Computed values

- Sr2H2Po (I4/mmm): DFT-r2SCAN n-type DOS effective mass 0.67 m_0, effective density of states in the conduction band at 300 K 1.4e+19 per cm³, splitting between the lowest and second-lowest conduction bands 1.31 eV, hole mass 0.56 m_0, hole density-of-states effective mass 4.5 m_0, 300 K effective density of valence-band states N_V 2.4e+20 per cm³
- C10H11ClO2 (P-1, no. 2): r2SCAN+rVV10 n-type DOS effective mass 4.8 m_0, effective density of states in the conduction band at 300 K 2.6e+20 per cm³, splitting between the lowest and second-lowest conduction bands 0.39 eV, hole mass 21 m_0, hole density-of-states effective mass 15 m_0, 300 K effective density of valence-band states N_V 1.4e+21 per cm³
- Ba3B6O11(OH)2 (Pc, no. 7): DFT-r2SCAN n-type DOS effective mass 0.87 m_0, effective density of states in the conduction band at 300 K 2e+19 per cm³, splitting between the lowest and second-lowest conduction bands 0.32 eV, hole mass 2.5 m_0, hole density-of-states effective mass 7.3 m_0, 300 K effective density of valence-band states N_V 4.9e+20 per cm³
- KCeO2 (R-3m, no. 166): r2SCAN+U n-type DOS effective mass 1.8 m_0, effective density of states in the conduction band at 300 K 6.1e+19 per cm³, energy separation to the next conduction band of the same spin 0.00 eV, hole mass 30 m_0, hole density-of-states effective mass 23 m_0, 300 K effective density of valence-band states N_V 2.8e+21 per cm³
- Na6Sr3P4S16 (R3m, no. 160): DFT-r2SCAN n-type DOS effective mass 1.6 m_0, effective density of states in the conduction band at 300 K 4.9e+19 per cm³, splitting between the lowest and second-lowest conduction bands 0.47 eV, hole mass 1.8 m_0, hole density-of-states effective mass 5.0 m_0, 300 K effective density of valence-band states N_V 2.8e+20 per cm³
- RbAsS3 (P2_1, no. 4): r2SCAN+rVV10 n-type DOS effective mass 1.3 m_0, effective density of states in the conduction band at 300 K 3.6e+19 per cm³, splitting between the lowest and second-lowest conduction bands 0.22 eV, hole mass 1.7 m_0, hole density-of-states effective mass 3.2 m_0, 300 K effective density of valence-band states N_V 1.4e+20 per cm³
- TlNbWO6 (Imma, no. 74): DFT-r2SCAN n-type DOS effective mass 1.4 m_0, effective density of states in the conduction band at 300 K 4.3e+19 per cm³, splitting between the lowest and second-lowest conduction bands 0.02 eV, hole mass 2.2 m_0, hole density-of-states effective mass 6.9 m_0, 300 K effective density of valence-band states N_V 4.6e+20 per cm³
- Mg2ScTaN4 (P2/m, no. 10): DFT-r2SCAN n-type DOS effective mass 0.46 m_0, effective density of states in the conduction band at 300 K 7.8e+18 per cm³, splitting between the lowest and second-lowest conduction bands 2.14 eV, hole mass 0.62 m_0, hole density-of-states effective mass 0.87 m_0, 300 K effective density of valence-band states N_V 2e+19 per cm³
- RbBa2PuO6 (P2_1/c, no. 14): DFT-r2SCAN n-type DOS effective mass 16 m_0, effective density of states in the conduction band at 300 K 1.6e+21 per cm³, energy separation to the next conduction band of the same spin 0.00 eV, opposite-spin CB edge relative to the overall CB minimum 0.15 eV, hole mass 4.6 m_0, hole density-of-states effective mass 3.3 m_0
- NaMg3AlMo5O20 (P-1, no. 2): DFT-r2SCAN n-type DOS effective mass 12 m_0, effective density of states in the conduction band at 300 K 1.1e+21 per cm³, splitting between the lowest and second-lowest conduction bands 0.00 eV, hole density-of-states effective mass 13 m_0, 300 K effective density of valence-band states N_V 1.2e+21 per cm³, ΔE(VB1–VB2) 0.04 eV
- CsLiPuCl4 (P2_1/m, no. 11): r2SCAN+rVV10 n-type DOS effective mass 15 m_0, effective density of states in the conduction band at 300 K 1.4e+21 per cm³, energy separation to the next conduction band of the same spin 0.00 eV, opposite-spin CB edge relative to the overall CB minimum 0.82 eV, hole density-of-states effective mass 18 m_0, 300 K effective density of valence-band states N_V 1.9e+21 per cm³
- CaNi2Fe(PO4)3 (Imma): r2SCAN+U n-type DOS effective mass 19 m_0, effective density of states in the conduction band at 300 K 2.1e+21 per cm³, energy separation to the next conduction band of the same spin 0.00 eV, hole mass 5.2 m_0, hole density-of-states effective mass 3.9 m_0, 300 K effective density of valence-band states N_V 2e+20 per cm³
- CsCl-type rubidium iodide: r2SCAN+rVV10 n-type DOS effective mass 0.29 m_0, effective density of states in the conduction band at 300 K 4e+18 per cm³, splitting between the lowest and second-lowest conduction bands 0.73 eV, hole mass 0.94 m_0, hole density-of-states effective mass 3.1 m_0, 300 K effective density of valence-band states N_V 1.3e+20 per cm³
- Mn5Nb(PO4)6 (P1, no. 1): r2SCAN+U n-type DOS effective mass 3.9 m_0, effective density of states in the conduction band at 300 K 1.9e+20 per cm³, energy separation to the next conduction band of the same spin 0.39 eV, opposite-spin CB edge relative to the overall CB minimum 0.06 eV, hole mass 3.4 m_0, hole density-of-states effective mass 2.2 m_0
- C6H16CdN2O11 (C2/c, no. 15): r2SCAN+rVV10 n-type DOS effective mass 7.7 m_0, effective density of states in the conduction band at 300 K 5.3e+20 per cm³, splitting between the lowest and second-lowest conduction bands 0.00 eV, hole mass 26 m_0, hole density-of-states effective mass 21 m_0, 300 K effective density of valence-band states N_V 2.4e+21 per cm³
- CsLi2PuBr6 (R3, no. 146): r2SCAN+rVV10 n-type DOS effective mass 11 m_0, effective density of states in the conduction band at 300 K 8.8e+20 per cm³, energy separation to the next conduction band of the same spin 0.06 eV, opposite-spin CB edge relative to the overall CB minimum 1.68 eV, hole density-of-states effective mass 22 m_0, 300 K effective density of valence-band states N_V 2.6e+21 per cm³
- CuAlGeS4 (I-4): DFT-r2SCAN n-type DOS effective mass 0.87 m_0, effective density of states in the conduction band at 300 K 2e+19 per cm³, splitting between the lowest and second-lowest conduction bands 0.85 eV, hole mass 2.5 m_0, hole density-of-states effective mass 8.6 m_0, 300 K effective density of valence-band states N_V 6.3e+20 per cm³
- Li2BaBr4 (I-42d, no. 122): r2SCAN+rVV10 n-type DOS effective mass 0.38 m_0, effective density of states in the conduction band at 300 K 5.8e+18 per cm³, splitting between the lowest and second-lowest conduction bands 0.48 eV, hole mass 3.6 m_0, hole density-of-states effective mass 3.8 m_0, 300 K effective density of valence-band states N_V 1.8e+20 per cm³
- YSiSe3 (P21/c): DFT-r2SCAN n-type DOS effective mass 4.1 m_0, effective density of states in the conduction band at 300 K 2.1e+20 per cm³, splitting between the lowest and second-lowest conduction bands 0.00 eV, hole mass 0.93 m_0, hole density-of-states effective mass 1.2 m_0, 300 K effective density of valence-band states N_V 3.2e+19 per cm³
- La2Ti3O9 (P63/m): DFT-r2SCAN n-type DOS effective mass 17 m_0, effective density of states in the conduction band at 300 K 1.8e+21 per cm³, splitting between the lowest and second-lowest conduction bands 0.00 eV, hole mass 3.9 m_0, hole density-of-states effective mass 5.7 m_0, 300 K effective density of valence-band states N_V 3.5e+20 per cm³
- cubic cadmium(II) fluoride: DFT-r2SCAN n-type DOS effective mass 0.41 m_0, effective density of states in the conduction band at 300 K 6.5e+18 per cm³, hole mass 3.0 m_0, hole density-of-states effective mass 11 m_0, 300 K effective density of valence-band states N_V 9.1e+20 per cm³, ΔE(VB1–VB2) 0.00 eV
- La2Te2S (Cmc2_1, no. 36): r2SCAN+rVV10 n-type DOS effective mass 0.67 m_0, effective density of states in the conduction band at 300 K 1.4e+19 per cm³, splitting between the lowest and second-lowest conduction bands 0.59 eV, hole mass 2.0 m_0, hole density-of-states effective mass 3.3 m_0, 300 K effective density of valence-band states N_V 1.5e+20 per cm³
- V(PO4)F (vanadium fluorophosphate) (P-1, no. 2): r2SCAN+U n-type DOS effective mass 2.7 m_0, effective density of states in the conduction band at 300 K 1.1e+20 per cm³, energy separation to the next conduction band of the same spin 0.02 eV, opposite-spin CB edge relative to the overall CB minimum 0.87 eV, hole mass 9.4 m_0, hole density-of-states effective mass 8.1 m_0
- TlPb2InBr6 (R3, no. 146): r2SCAN+rVV10 n-type DOS effective mass 7.4 m_0, effective density of states in the conduction band at 300 K 5e+20 per cm³, splitting between the lowest and second-lowest conduction bands 0.00 eV, hole mass 2.4 m_0, hole density-of-states effective mass 2.3 m_0, 300 K effective density of valence-band states N_V 8.7e+19 per cm³
- C7H5FO2 (fluorobenzoic acid) (P2_1/c, no. 14): r2SCAN+rVV10 n-type DOS effective mass 4.7 m_0, effective density of states in the conduction band at 300 K 2.5e+20 per cm³, splitting between the lowest and second-lowest conduction bands 0.00 eV, hole mass 2.8 m_0, hole density-of-states effective mass 6.4 m_0, 300 K effective density of valence-band states N_V 4.1e+20 per cm³
- K2LiMnCl5 (Cmc2_1, no. 36): r2SCAN+U+rVV10 n-type DOS effective mass 16 m_0, effective density of states in the conduction band at 300 K 1.5e+21 per cm³, energy separation to the next conduction band of the same spin 0.00 eV, hole mass 9.3 m_0, hole density-of-states effective mass 6.8 m_0, 300 K effective density of valence-band states N_V 4.4e+20 per cm³
- Ca3BiTe (Cmce, no. 64): r2SCAN+rVV10 n-type DOS effective mass 1.1 m_0, effective density of states in the conduction band at 300 K 3.1e+19 per cm³, splitting between the lowest and second-lowest conduction bands 0.00 eV, hole mass 0.86 m_0, hole density-of-states effective mass 0.81 m_0, 300 K effective density of valence-band states N_V 1.8e+19 per cm³
- La4N2S3 (C2/c): DFT-r2SCAN n-type DOS effective mass 1.9 m_0, effective density of states in the conduction band at 300 K 6.8e+19 per cm³, splitting between the lowest and second-lowest conduction bands 0.37 eV, hole mass 2.3 m_0, hole density-of-states effective mass 5.0 m_0, 300 K effective density of valence-band states N_V 2.8e+20 per cm³
- Y3O3Se (R-3): DFT-r2SCAN n-type DOS effective mass 0.67 m_0, effective density of states in the conduction band at 300 K 1.4e+19 per cm³, splitting between the lowest and second-lowest conduction bands 0.18 eV, hole mass 3.4 m_0, hole density-of-states effective mass 10 m_0, 300 K effective density of valence-band states N_V 8.1e+20 per cm³
- TlYP2S6 (P2_1, no. 4): DFT-r2SCAN n-type DOS effective mass 1.4 m_0, effective density of states in the conduction band at 300 K 4.3e+19 per cm³, splitting between the lowest and second-lowest conduction bands 0.39 eV, hole mass 1.5 m_0, hole density-of-states effective mass 2.6 m_0, 300 K effective density of valence-band states N_V 1e+20 per cm³
- SbHCl6 (P-1, no. 2): r2SCAN+rVV10 n-type DOS effective mass 4.4 m_0, effective density of states in the conduction band at 300 K 2.3e+20 per cm³, splitting between the lowest and second-lowest conduction bands 2.80 eV, hole mass 7.3 m_0, hole density-of-states effective mass 14 m_0, 300 K effective density of valence-band states N_V 1.3e+21 per cm³
- K3InC12O12F18 (P-3, no. 147): DFT-r2SCAN n-type DOS effective mass 18 m_0, effective density of states in the conduction band at 300 K 1.9e+21 per cm³, splitting between the lowest and second-lowest conduction bands 0.00 eV, hole mass 38 m_0, hole density-of-states effective mass 22 m_0, 300 K effective density of valence-band states N_V 2.7e+21 per cm³